DFT results

| Crystal | Space group | System | Theory | Remark | Result |
|---|---|---|---|---|---|
| ScCuS2 | I-42d | - | MACE-MPA-0 (machine-learned potential) | - | E_form -1.14 eV per atom |
| PtAlIn | P4/nmm | 1 + 1 superlattice | WC | - | V/N 19.3 Å³ per atom |
| 1T-niobium disulphide | - | - | r²SCAN+D3(BJ) | - | V/N 19.2 Å³ per atom |
| Cu3Ag3Sn2 | Pmm2 | 1 + 1 superlattice | r²SCAN+D3(BJ)-ATM | - | DOS near EF (about ±0.4 eV) 0.257 states/eV per atom |
| AlSe | Fm-3m | - | DFT-HSE06 | - | calculated E_gap 0.00 eV |
| SnPtSrSiGe | P4mm | (1,1) superlattice | PET-OMAD-S (machine-learned potential) | - | shear modulus (VRH average) 33.40 GPa; Hill Young's modulus EH 88.15 GPa; Voigt-Reuss-Hill Poisson ratio ν_VRH 0.320; polycrystalline P-wave velocity 3.999 km/s; aggregate shear-wave velocity VS 2.060 km/s; Debye temperature from elastic constants 248.2 K |
| Nb2B3 | Cmcm | - | DFT (LDA) | - | calculated E_gap 0.00 eV |
| BiPbSnSbO4Cl2 | Cm | (2,2) superlattice | DFT-PBEsol | - | E_form -1.35 eV per atom |
| RhCoCr6 | P-4m2 | (2,2) superlattice | DFT-r2SCAN | doubtful | E_form 0.25 eV per atom |
| BaSrAu3Al4As | P-4m2 | 2 + 2 superlattice | DFT-r2SCAN | - | density ρ 7.527 g/cm³; nearest-neighbor distance averaged over all atoms 2.781 Å; unit-cell parameter a 4.596 Å; c-axis lattice parameter 20.86 Å; average distance from Ba to its 18 nearest neighbors 3.565 Å; average distance from Sr to its 18 nearest neighbors 3.507 Å |
| PbAt2 | - | sheet, parallel-stacked bilayer, At on top of Pb | r²SCAN+rVV10 | - | E_vac − E_CBM 3.80 eV |
| CuLiGeSe3 | P1 | (1,1) superlattice | DFT-HSE06 | - | calculated E_gap 1.13 eV |